Computed values

r2SCAN meta-GGA gives Co<sub>2</sub>Ti<sub>3</sub>Ge<sub>4</sub> in C2/m, no. 12 a density of states within about 0.2 eV of the Fermi level of 0.593 states/eV per atom.
AM05 gives Ru3Ni in P4/mmm a density of states within about 0.2 eV of the Fermi level of 1.345 states/eV per atom and a mean Fermi velocity of 3.836 10⁵ m/s.
DFT (PBEsol) predicts that PdAg<sub>5</sub> in Cmmm, no. 65 has a density of states within about 0.2 eV of the Fermi level of 0.265 states/eV per atom.
r2SCAN+SOC predicts that ZrGa in Cmcm (on the lattice of ZrSi) has a density of states within about 0.2 eV of the Fermi level of 0.537 states/eV per atom and a mean Fermi velocity of 4.534 10⁵ m/s.
SCAN predicts that HfTiMoPd in P4mm, no. 99 has a density of states within about 0.2 eV of the Fermi level of 0.612 states/eV per atom and a mean Fermi velocity of 3.932 10⁵ m/s.
r2SCAN meta-GGA predicts that Fe<sub>2</sub>CoMn<sub>3</sub> in P2/m, no. 10 (remark: not the ground state; doubtful) has a density of states within about 0.2 eV of the Fermi level of 1.373 states/eV per atom.
HSE06 hybrid DFT gives Sc<sub>6</sub>AlGaO<sub>2</sub> in Fmmm, no. 69 (under uniaxial strain of -1.5% in the [010] direction) a density of states within about 0.2 eV of the Fermi level of 0.401 states/eV per atom, an energy relative to the unstrained cell of 2.378 meV/atom and a uniaxial stress, positive in tension of -3.092 GPa.
WC predicts that MoIr<sub>3</sub>Pt<sub>4</sub> in I4/mmm, no. 139 (with the lattice vectors of MoCo<sub>3</sub>Pt<sub>4</sub>) has a density of states within about 0.2 eV of the Fermi level of 1.090 states/eV per atom.